a free-standing (01-11) film of 6 cation layers cut from hexagonal (P-3m1) La2O3, indexed on a 3.9 × 3.9 × 6.1 Å cell, 2×1 cell, with 1 × (3 O replaced by 2 N) on each face per 55 Å² cell by r²SCAN+rVV10 (remark: not checked against measurements) => surface stress along the cell's 7.86 Å edge (positive if tensile) 2.05 N/m, surface stress perpendicular to the cell's 7.86 Å edge (positive if tensile) -0.31 N/m, magnitude of the shear surface stress along the cell's 7.86 Å edge 0.14 N/m